Compound & Space group & Method & Bulk modulus [GPa] & experimental value \\
\hline
ZnSnAsP & I212121 & r²SCAN+rVV10 & 70 & - \\
zincblende CdS & - & DFT (r2SCAN) & 60 & CdS (P63mc): bulk modulus 59 GPa \\
cubic ordered Ba$_{0.5}$Sr$_{0.5}$MoO$_{3}$ & Fm-3m & DFT (r2SCAN) & 188 & - \\
rhombohedral Eu$_{2}$AsI & R-3m & DFT (r2SCAN) & 30 & - \\
orthorhombic Al$_{2}$Mn$_{3}$B$_{2}$ & Cmmm & DFT (r2SCAN) & 119 & - \\
tetragonal In$_{2}$ZnSe$_{4}$ & I-4 & DFT (r2SCAN) & 35 & - \\
Ruddlesden–Popper Rh$_{2}$Sr$_{3}$O$_{7}$ & - & DFT (r2SCAN) & 146 & - \\
uzonite (As$_{4}$S$_{5}$) & - & r²SCAN+rVV10 & 14 & - \\
monoclinic Mn$_{3}$MoB$_{4}$ & Pm & DFT (r2SCAN) & 243 & - \\
monoclinic Pd$_{5}$Se$_{4}$ & P2$_{1}$/c & DFT (r2SCAN) & 110 & - \\
BaHo2O4 & Pnma & DFT (r2SCAN) & 130 & - \\
orthorhombic Zn$_{3}$Rb$_{2}$S$_{4}$ & Ibam & DFT (r2SCAN) & 33 & - \\